{"formula": "ordered Mg0.375Cd0.625O", "sg": "Pm", "xc": "DFT (PBE)", "electron effective mass [mₑ]": 0.17}